Computed values

PET-MAD-S 1.6 (machine-learned potential) gives Ti4VPd3 [P4/mmm] a Hill-averaged shear modulus G_H of 33.07 GPa, an aggregate Young's modulus Y (VRH) of 92.10 GPa, an elastic stiffness constant C11 of 156.2 GPa, an elastic stiffness constant C12 of 128.3 GPa, an elastic stiffness constant C13 of 136.5 GPa and an elastic stiffness constant C33 of 176.1 GPa. OFR2 predicts that Zr3Nb3Ir2 [Pmm2] has a density of states N(E) averaged over approximately E_F ± 0.2 eV of 0.852 states/eV per atom. DFT (LDA) predicts that TiRhPdAg [Pmmm] has a calculated VBM–CBM gap of 0.0 eV. N12 gives HgZn3Se2Te2 [P3m1] (-1.5% [11-20] uniaxial strain) an E(ε) − E(0) of 1.081 meV atom⁻¹ and a uniaxial stress (tension positive) of -0.808 GPa.